| Compound | Symmetry | System | Method | Electronic band gap from the PBE functional revised for solids (PBEsol) [eV] |
|---|---|---|---|---|
| K3ON3 | No. 127 | compare: mixture | GGA-PBEsol | 1.07 |